Ta2VO6 (P-31m), (11-20) surface, 10.3 Å film by PBEsol+U -> largest spin moment on one atom 2.630 μB
GaPtBa2 (R3m, rhombohedral), (11-20) face, 4.5-Å-thick slab by DFT (r2SCAN) -> mean distance to the nearest neighbour 2.784 Å, distance between the film's outermost nuclei 2.969 Å, shortest distance between two atoms 2.471 Å
BaSn2Te3 (Pmc21), (110) surface, 4.1 Å film by r2SCAN+SOC (remark: doubtful: it includes the strain energy of another functional's geometry) -> surface energy 0.23 J/m²
La6AlSb2 (P-62m) by r2SCAN+D3(BJ) -> volume 32.0 Å³ per atom
Ga4N2PAs (Cm, monoclinic), (010) face, 7.1-Å-thick slab by hybrid DFT (HSE06) -> calculated band gap 1.57 eV
VAgRb2Se4 (Fddd, orthorhombic), (100) face, 7.4-Å-thick slab by DFT (r2SCAN) -> surface energy 0.69 J/m²
Ti2TaMn (P4/mmm) by rev-vdW-DF2 -> density of states within about 0.2 eV of the Fermi level 0.986 states/eV per atom, mean Fermi velocity 3.208 10⁵ m/s
Nb2Ti2ZrN5 (I4mm, tetragonal) by DFT (r2SCAN) -> lattice constant a 3.096 Å, lattice constant c 22.09 Å
AlNb3C2N2 (P3m1, trigonal), neutral vacancy on the nitrogen sublattice (next to 1 Al and 3 Nb), 32-atom simulation cell, with respect to the elemental phases by rMS-RPBEl (remark: doubtful: it includes the strain energy of another functional's geometry) -> formation energy 1.91 eV
Rb2GeClIBr2 (Immm, orthorhombic) by DFT-PBEsol -> volume 36.5 Å³ per atom
VP4 (C2/c, monoclinic), (001) face, 8.1-Å-thick slab by DFT (r2SCAN) -> work function 5.18 eV
HfTa2Ge2 (P4/mbm) by MACE-MPA-0 (machine-learned potential) -> formation energy -0.39 eV per atom
Al4In2P5Sb (P3m1, trigonal), neutral native indium interstitial, 36-atom supercell by SCAN+rVV10 -> calculated widest gap near the Fermi level 0.726 eV, calculated gap between filled and empty levels 0.000 eV
Hf2TiMoC2N2 (C2) by DFT-PBEsol -> density of states within about 0.4 eV of the Fermi level 0.366 states/eV per atom, energy of mixing from Ti3MoC2N2 and Hf3MoC2N2 in the Imm2 structure 34.11 meV/atom
Ti3Ir2NiInAl2 (Amm2) by DFT (r2SCAN) -> volume 15.3 Å³ per atom
V3N2 (R-3c), neutral V vacancy, 40-atom cell by HISS -> density of states within about 0.4 eV of the Fermi level 0.347 states/eV per atom
Zn2LaMg2, slab cut parallel to the (100) plane, thickness t ≈ 9 Å (ordered-cell indices), Y substitution at the outermost La sites by HISS -> calculated band gap 0.00 eV
Li2BeSiTe4 (I-4), Al substituting for Be, 1 in 4 by DFT-PBEsol -> substitution energy 0.69 eV
MgNi2In4 (R-3m) by DFT (r2SCAN) -> lattice constant a 4.316 Å, lattice constant c 26.95 Å
Ga3Pt4La2Si (C222, orthorhombic), neutral vacancy on the gallium sublattice (5-fold site), 30-atom simulation cell, with respect to the elemental phases by PET-MAD-S 1.6 (machine-learned potential) -> formation energy 2.04 eV
Al4SrO7 (C2/c, monoclinic), calcium replacing strontium, substitution level 1/4 by hybrid DFT (HSE06) -> lattice constant a 13.04 Å, lattice constant b 8.996 Å, lattice constant c 5.524 Å, mean distance from the doped site to its 7 nearest neighbours 2.555 Å, change in volume per atom -1.197 %
ZnPd2V (P4/mmm, tetragonal), (110) face, 7.7-Å-thick slab by DFT-PBEsol -> surface energy 2.04 J/m²
HoOH (F-43m, cubic), (110) face, 3.7-Å-thick slab by PBEsol+SOC -> net magnetic moment 1.29 μB per atom
ZnTi2Ge3 (Amm2, orthorhombic), (110) face, 7.7-Å-thick slab by BEEF-vdW -> work function 4.40 eV